SrAuAs (P-6m2), (0001) in-plane biaxial strain of +0.8% / DFT-r2SCAN (remark: doubtful: the average over energy may be far from the value at the Fermi level itself, and can even change the other way) / electronic density of states near the Fermi level (within about 0.2 eV): 0.036 states/eV per atom